orthorhombic Ca2PdIrIn [Pmmn], 2 + 2 superlattice | r²SCAN | Pd–neighbour distance averaged over the 3 closest atoms: 2.704 Å